First-principles data

Formula & Space group & Case & Theory & Remark & Result & experiment \\
\hline
α-magnesium bismuthide & P3̄m1 & - & PBEsol+D3(BJ) & - & formation energy -0.24 eV atom⁻¹ & formation enthalpy = -36.5 kcal/mol, or -0.317 eV/atom \\
BaSrTi₂O₆ (BST50) & P4mm & +3% biaxial strain in the (001) plane & rigid-ion Morse (force field) & - & V/N 12.8 A^3/atom & - \\
Sr₃Zr₃Co₂Ni₂ & Cm & -0.5% biaxial strain in the (100) plane & GGA-PBEsol & - & d_max from Sr to its first coordination shell 3.250 Å; (100) out-of-plane strain 0.290 % & - \\
La₂CrO₆ & I4̄2m & on the lattice of La2MoO6 & PBEsol+U & doubtful & electron effective mass 1.45 m0 & - \\
Sr2HfTiO6 & I4/m & on the lattice of Sr2HfZrO6 & LDA+U & - & electron effective mass 0.78 m0 & - \\
VMo₃N₂ & C2/m & - & DFT-LDA & - & ⟨d⟩ from the V site to its 3 NNs 1.986 Å & - \\
SnTeO₄ & Cmmm & at 10 GPa & r²SCAN & - & calculated band gap 0.76 eV & - \\
In₄Te₂SeS & I4̄m2 & +1.5% biaxial strain in the (001) plane & GGA-PBEsol & - & lattice parameter a 6.061 Å; c-axis length 11.71 Å; density 6.372 g/cm^3; average nearest-neighbour interatomic distance 2.837 Å; distance from tellurium to the closest atom in its first coordination shell 3.033 Å; d_max from Te to its first coordination shell 3.132 Å & - \\
germanium disulfide-II & - & - & HSE & - & calculated minimum vertical band gap 3.525 eV & - \\
ZrSi₂O₆ & C222 & at 3 GPa & GGA-PBEsol & - & lattice parameter a 5.142 Å; cell length b 9.784 Å; c-axis length 5.968 Å; density 2.692 g/cm^3; average nearest-neighbour interatomic distance 1.649 Å; ⟨d⟩ from the Zr site to its 4 NNs 1.936 Å & - \\
In₅GaN₆ & P31m & - & GGA-PBEsol & - & V/N 14.7 A^3/atom & - \\
SrAl₂HfO₆ & I4̄2m & - & SevenNet-l3i5 (machine-learned potential) & without LO-TO splitting & top zone-centre optical mode 729 1/cm & - \\